Simulation summary

Calculations on ZrPtSi (Pnma, No. 62) (+1.2% [100] uniaxial strain) with optPBE-vdW yield a total energy per atom referenced to zero strain of 1.472 meV/atom and a uniaxial stress (tension positive) of 2.294 GPa.

With DFT (PBEsol), we obtain for DyCuOSe (P4/nmm) (-0.75% biaxial strain in the (100) plane) a density of states N(E) averaged over approximately EF ± 0.2 eV of 1.777 states/eV per atom, a spin polarisation near the Fermi level of -98.30 %, a highest spin moment of any atom of 4.758 μ_B, a total energy per atom referenced to zero strain of 3.179 meV/atom and an average in-plane normal stress (+ tensile, − compressive) of -1.259 GPa.